Calculated properties

| compound | case | method | remark | optimal packing density among 2.36, 2.83 and 3.54 (lowest energy per molecule) [molecules/nm²] |
|---|---|---|---|---|
| bare W(110) | ordered monolayer of the phosphonic acid C10H6F17O3P (R-PO(OH)2 → RPO3* + H2, R = 1H,1H,2H,2H-perfluorodecyl) | r²SCAN+rVV10 on rev-vdW-DF2 geometries | this kind of calculation missed its lab check | 3.54 |